At the RPBE//r2SCAN+rVV10 level, the reaction HBr(g) → HBr(surface, split or whole) on bixbyite-type In2O3(111) with 5.1 HBr per nm² adsorbed on the clean surface (1.78 nm² cell) (remark: not checked against measurements; a rebuilt layer, which a real surface needn't reach) shows an average reaction energy from 3.4 per nm² to this coverage of -1.05 eV.
According to PBE0-D3(BJ)/SMD//B3LYP-D4, the cleavage of the Ge–Si bond by aqueous OH⁻ in the Ge(SiH3)(OH)2-SiH3 cluster model of SiGe (no further explicit waters, etchant at 1 mol/L, associative path) (remark: this method missed its lab check; with so few waters the separated reactants lie too high, so the etchant seems too reactive) has a ΔG of the product complex vs. separated reactants (25 °C) of -38.0 kJ/mol.
At the r2SCAN on HSE06 geometries level, the La-H pair (La_Zr–H_i) in ordered Hf0.5Zr0.5O2 (Pc, No. 7) (polar orthorhombic phase, Hf and Zr in alternate (001) planes, charge +1, spin 1/2, about C1 symmetry, nucleus: O with 1 O at 2.07 Å, 2 Hf at 2.19 to 2.34 Å and 2 Zr at 2.22 to 2.26 Å, 2.07 Å from the atom with the most spin) (remark: a lower, rearranged state exists; in a test radical the isotropic part was over 25% off the all-electron value) shows an a_iso(¹⁷O) of -88.3 MHz and a ¹⁷O dipolar hyperfine coupling T (A∥ = a_iso + 2T) of -63.3 MHz.
According to r2SCAN molecular dynamics, one impact of a neutral 50 eV Ar atom on β-Si3N4(0001) with 6.0 Si–H bonds and 6.0 NH groups per nm² (incident along the normal, on a line that passes 0.10 Å from H 0.6 Å above the top and 0.53 Å from N 0.2 Å below the top, slab at 0 K) (remark: one trajectory, not a mean) has a maximum depth d_max of Ar below the topmost host atom (negative above it) of 1.21 Å, a closest-approach distance r_min of the projectile to any hydrogen atom of 1.29 Å, a closest-approach distance r_min of the projectile to any nitrogen atom of 1.61 Å, a closest-approach distance r_min of the projectile to any silicon atom of 1.91 Å, a maximum recoil energy E_r,max of Si slab atoms of 3.26 eV and a maximum recoil energy E_r,max of N slab atoms of 11.69 eV.
At the DFT-r2SCAN level, Ru (Fm-3m, No. 225) (in biaxial tension in (110), equal strains in the plane, free along its normal) shows a small-strain biaxial modulus of 707 GPa.
According to LAK on r2SCAN geometries, an O atom (neighbours Zn at 1.93 Å (which has 4 O), Zn at 1.97 Å (4 O), Zn at 1.98 Å (3 O), Zn at 2.01 Å (3 O); 1.94 Å from the defect) at an O vacancy with one H 4.2 Å away (charge -1; as H on metal; the missing O was bonded to 1 Ga and 3 Zn; the metals nearest to the vacant site are Zn at 1.4 Å, Zn at 1.4 Å, Zn at 1.6 Å, Zn at 3.4 Å and Zn at 3.4 Å) in amorphous multicomponent oxide with In, Ga and Zn cations in a mole ratio of 1:3:6 (remark: such values missed their lab check; a learned potential made the glass; metals trap two of the electrons, and in HSE06 such forms are almost never as stable as charge +1; the sign means little, as η is near 1) has a ¹⁷O NMR quadrupolar coupling parameter C_Q of -2.06 MHz and an EFG tensor asymmetry of 0.87.
According to binary-encounter-Bethe (BEB) theory on G0W0 levels//ωB97X-D3(BJ), gaseous MnF3 (name: manganese trifluoride) (remark: not checked against measurements) has a total electron ionization (EI) cross-section maximum of 6.94 Å² and an electron kinetic energy at the ionisation cross-section peak (E_peak) of 120 eV.
According to DFT-PBEsol, diffusion of the interstitial H along the Σ7 (321)[-111] symmetric tilt grain boundary in diamond-cubic Si (charge 0) (remark: not checked against measurements; a filled level lies in the conduction band, so the defect's own charge may not be the cell's) has a lowest activation energy for migration along the boundary minus that in the bulk of 0.39 eV and a migration barrier in the easiest direction minus the bulk's, plus the segregation energy of -0.34 eV.
At the RPBE//rev-vdW-DF2 level, the elementary step HCOOH* ⟶ COOH* + H* on a Rh(211) surface precovered with hexafluoroacetylacetonate at 1.7 nm⁻² (1.78 nm² cell, hfac: hexafluoroacetylacetonate) (remark: not checked against measurements; the layer has a lower arrangement that the search missed; the search may have missed a lower arrangement of the layer) shows a ΔE of reaction with adsorbates at infinite separation of -0.62 eV.
According to DFT-r2SCAN, tetragonal (P42/nmc) HfO2 co-doped with 9.38 at.% Al and 9.38 at.% V (cation basis) (stress-free, one quasi-random Hf26Al3V3O64 cell) (remark: the same calculation in r2SCAN+rVV10 missed its lab check; the tetragonal cell is distorted, and is tetragonal only on average) has a mean static relative permittivity at constant strain of 26.7, a minimum principal value of the static relative permittivity tensor at fixed strain of 17.6, an intermediate principal value of the clamped static dielectric tensor of 25.5 and a highest principal static k value at fixed strain of 36.9.
According to PBE0-D3(BJ)//ωB97X-D3(BJ), GeH4 + H2O2 → GeH3OOH + H2 (gas-phase protonolysis) (remark: the same calculation in ωB97M-V missed its lab check on activation energies) has a ΔH‡ (298 K, singlet path, vs. separated reactants) of 164.5 kJ/mol.
At the PW6B95-D3(BJ)//ωB97X-D3(BJ) level, the reactant complex of the gas-phase insertion MoHCp(CO)3 + SiH2 → Mo(SiH3)Cp(CO)3 (singlet) (remark: not checked against measurements) shows an enthalpy minus the summed enthalpies of the isolated reactants, all at 298 K of -70.4 kJ/mol.
According to DFT-r2SCAN, a H interstitial defect (H_i) in θ-Al2O3 (C2/m, No. 12) (charge -1, Cs symmetry) has an interatomic distance d_H–Al from the defect H, averaged over 2 adjacent Al atoms of 1.613 Å and a total spin magnetic moment of 0 μ_B.
According to PBE0-D4//rev-vdW-DF2, solid Au2(C10H17N2)2 (C10H17N2 has SMILES CC1(C)CC2CC(C)(C)[N-]C2=N1) (molecular crystal, space group Pbca, 4 formula units per primitive cell) (remark: the same calculation in rev-vdW-DF2 missed its lab check on differences between like compounds; melting and decomposition are ignored; this method overstates metal-organics' vapor pressures, on average over tenfold) has a log10 of the vapor pressure in Pa at 25 °C of -8.3, a log10 of the vapor pressure in Pa at 250 °C of 2.4, a log10 of the vapor pressure in Pa at 300 °C of 3.7, a log10 of the vapor pressure in Pa at 350 °C of 4.7 and a T_sub at a vapor pressure of 1 Torr of 512 K.
According to DFT-HSE06, Ca and Hf co-doped wurtzite Al0.67Sc0.33N (4.17% and 4.17% of cation sites, respectively) (stress-free, one quasi-random Al28Sc16Hf2Ca2N48 cell) (remark: not checked against measurements) has an a lattice parameter of 3.316 Å and a c-axis length of 5.019 Å.
According to DD-r2SCAN, the Ge-Mg pair (Ge_Zr–Mg_Zr) in monoclinic ZrO2 (in its lowest form at each charge) (remark: the pair may not be bound; not checked against measurements) has a lowest principal value of the defect elastic dipole, q = -4, Fermi energy at the valence-band maximum (expansion positive) of 6.7 eV, a middle eigenvalue of the elastic dipole tensor, charge state -4, E_F at the valence band maximum (positive for lattice expansion) of 11.5 eV and a largest principal elastic dipole component, q = -4, Fermi level referenced to and set at the VBM (positive sign for lattice dilation) of 30.6 eV.
At the HSE06 (relaxed in HSE06) level, one Cl atom replacing one O atom in amorphous In-Ga-Zn oxide (In:Ga:Zn atomic ratio 4:2:3) (remark: a learned potential made the glass; not checked against measurements; some of its traps are shallow in r2SCAN, and may ionise in a larger cell) shows a transition energy E(+1/-1), standard deviation over sites of 0.13 eV.
At the DFT-PBEsol level, Cu6Sn5 (C2/c, No. 15) (η′-phase structure, axes b < c < a, β = 98°, in shear on (110) along [-110], other stresses relaxed) (remark: not checked against measurements; earlier instabilities weren't tested) shows a critical engineering shear strain at the stress peak of 19.2 %.
According to r2SCAN+rVV10 with HSE06 band edges, a Sb-on-Mg substitution (Sb_Mg) in ordered Mg0.75Cd0.25Te (P-43m, No. 215) (an ordered alloy, in the growth that favours it most, with chemical potentials relative to the elements of 0 eV for Sb and -1.83 eV for Mg) (remark: not checked against measurements) has an E_form (E_F at midgap) of 1.34 eV.
According to rev-vdW-DF2, adsorbed H2 on RhAl(110) (mixed Al/Rh termination, Cl precoverage 6.9 nm⁻²) (1.01 nm² cell) (remark: this method missed its lab check on clean surfaces; it may split as it lands) has a coverage-induced change in adsorption energy from the clean surface (positive if weaker) of 0.19 eV.
According to optB88-vdW//rev-vdW-DF2, Ir(C2H4)2(2,4-pentanedionate) adsorbed on Ir(211) with a precoverage of 7.7 CO per nm² (1.82 nm² cell, acac: acetylacetonate) (remark: a rough estimate, and no saddle; the path's top lies elsewhere) has a ΔE_pen of the molecule through the layer, relative to the free gas-phase molecule of 0.17 eV.
According to r2SCAN on HSE06 geometries, a S-on-O substitution (S_O) in periclase (MgO) (charge +1, spin 1/2, about D2h symmetry, nucleus: O with 6 Mg at 2.08 to 2.11 Å, 5.93 Å from the atom with the most spin, mean of 2 alike) (remark: in a test radical the isotropic part was over 25% off the all-electron value) has an a_iso(¹⁷O) of -1.82 MHz and a ¹⁷O dipolar hyperfine coupling T (A∥ = a_iso + 2T) of -2.41 MHz.
According to rev-vdW-DF2, CF3C(O)CC(CF)O adsorbed on Al/Cu-terminated θ-CuAl2(101) has a sum of net atomic Bader charges over the adsorbate of -3.05 e, a ΔΦ upon adsorption (1 adsorbate per 1.88 nm²) of 0.46 eV and a largest harmonic frequency of the adsorbed species of 1481 cm-1.
At the optB88-vdW//rev-vdW-DF2 level, CoI_ads → Co_ads + I_ads on the (0001) surface of cobalt (remark: this method puts whole depositions too far uphill) shows a ΔE of reaction with adsorbates at infinite separation of -0.12 eV.